Formula & Space group & Case & Method & Remark & Solution energy (against bulk Mo and bulk Rh) [eV] \\
\hline
Al1 Rh1 & Pm-3m & Mo-for-Rh substitution (MoRh) & PBEsol on r2SCAN geometries & not checked against measurements & 2.16 \\